| compound | space group | theory | result |
|---|---|---|---|
| Ca4Bi3 | I-43d | r²SCAN+rVV10 | Re(ε) at 633 nm 11; absorptive part ε2 of the complex permittivity for 633 nm light 1.4 |
| C20H32Cl9In3P4 | P1 | r²SCAN+rVV10 | energy above the hull (EAH) 64 meV per atom; cohesive energy (E_coh) 4.22 eV atom⁻¹; crystallographic density Dx 1.89 g/cm3 |
| OsScO4 | P21/c | r²SCAN shifted to the HSE06 gap | theoretical absorption onset relative to the band gap 0.10 eV; optical absorption edge at 10 μm⁻¹ (direct transitions only) 2.23 eV; α_direct at λ = 589 nm 0.00 per μm; ideal solar conversion efficiency of a 0.5 micron thick PV cell without phonon-assisted absorption 17.3 % |
| C10H6Cl4O2P2 | P21 | r²SCAN+rVV10 | B/G 2.06; longitudinal sound velocity 3.20 km/s; transverse acoustic velocity 1.74 km/s; average elastic wave velocity vm 1.94 km/s; Debye temperature 241 K; minimum lattice contribution to the thermal conductivity 0.65 W/(m·K) |
| Cu2Ni3Sc4 | C2/m | r2SCAN | σ_abs/V for a small spherical nanoparticle in water at λ = 400–700 nm 19 μm²/μm³; σ_abs/V for a small spherical nanoparticle in water at λ = 700–1350 nm 6.6 μm²/μm³ |
| AlWFe2 | P4/mmm | r2SCAN | bare conduction-electron plasma energy Ep 3.44 eV; unscreened plasma energy (minimum over polarisation directions) 2.50 eV; lowest volume plasmon energy Ep 21.65 eV; solar absorptance of an opaque sample 44 %; visible light transmittance of a 10 nm film 22 %; bandwidth of hyperbolic dispersion 0.00 eV |
| Co2V3W(PO4)6 | P1 | r²SCAN+U shifted to the HSE06 gap | theoretical absorption onset relative to the band gap 0.01 eV; optical absorption edge at 10 μm⁻¹ (direct transitions only) 4.42 eV; α_direct at λ = 589 nm 0.00 per μm; ideal solar conversion efficiency of a 0.5 micron thick PV cell without phonon-assisted absorption 12.5 % |
| CrTlP2S7 | C2 | r2SCAN | theoretical Eg^dir 2.15 eV; theoretical band gap including spin-orbit coupling 2.08 eV |
| ternary skutterudite Ge3Ir2S3 | R-3 | r2SCAN | elastic modulus c11 246 GPa; elastic modulus c12 73.7 GPa; elastic modulus c13 79.6 GPa; elastic modulus c33 249 GPa; elastic modulus c44 91.4 GPa; elastic modulus c14 7.0 GPa |
| Sn2CuPt9 | P4/mmm | r2SCAN | tin electric field gradient (Vzz) 0.59 ×10²¹ V/m²; EFG asymmetry parameter η at the Sn site 0.00 |
| Zn2As2O7 | C2/m | r²SCAN shifted to the HSE06 gap | optical absorption edge at 1 μm⁻¹ (direct transitions only) 4.81 eV; theoretical absorption onset relative to the band gap 0.64 eV; optical absorption edge at 10 μm⁻¹ (direct transitions only) 5.84 eV; α_direct at λ = 589 nm 0.00 per μm; ideal solar conversion efficiency of a 0.5 micron thick PV cell without phonon-assisted absorption 0.0 % |
| Al4Ga5Ag2 | C2/m | r2SCAN | partial DOS of Ag 4d states at EF per eV and Ag atom 0.053; partial DOS of Ga 4s states at EF per eV and Ga atom 0.094; partial DOS of Ga 4p states at EF per eV and Ga atom 0.25; partial DOS of Al 3p states at EF per eV and Al atom 0.25 |
| Al2GaMg | P4/mmm | r2SCAN | free-carrier plasma frequency 9.72 eV; root-mean-square Fermi velocity 14.2 ×10⁵ m/s; ρ0 × λ 7.63 ×10⁻¹⁶ Ω m²; minimum plasma frequency 9.68 eV; maximum plasma energy ħω_p 9.78 eV; resistivity × MFP along the best axis 7.57 ×10⁻¹⁶ Ω m² |
| Ga2ZnIr3 | P4/mmm | r2SCAN | bare conduction-electron plasma energy Ep 5.91 eV; unscreened plasma energy (minimum over polarisation directions) 5.63 eV; lowest volume plasmon energy Ep 20.03 eV; solar absorptance of an opaque sample 45 %; visible light transmittance of a 10 nm film 30 %; bandwidth of hyperbolic dispersion 0.00 eV |
| HfTi3P4 | P3m1 | r2SCAN | bandwidth of hyperbolic dispersion 0.00 eV; average interband ε₂ between 800 and 2500 nm 37 |
| In2CrWO8 | Cmmm | r²SCAN+U | In 5s PDOS per atom integrated over occupied states 0.5; normalized first moment of the occupied In 5s projected density of states about the VBM -5.55 eV; In 5p PDOS per atom integrated over occupied states 0.6; normalized first moment of the occupied In 5p projected density of states about the VBM -4.06 eV; Cr 3d PDOS per atom integrated over occupied states 3.9; normalized first moment of the occupied Cr 3d projected density of states about the VBM -3.06 eV |